When the copper interstitial next to oxygen-site carbon in monoclinic hafnium oxide (charge 0, spin 1/2, on the O site with 4 Hf at a mean 2.20 Å, about C1 symmetry, nucleus: Hf with 6 O at 2.04 to 2.31 Å and 1 C at 2.21 Å, 2.21 Å from the atom with the most spin) is calculated with hybrid DFT (HSE06) (remark: hardly checked against measurements for such a metal; the isotropic part lacks core polarization), the isotropic ¹⁷⁷Hf hyperfine coupling a is -9.06 MHz and the axial ¹⁷⁷Hf hyperfine coupling b (A∥ = a + 2b) is 1.36 MHz.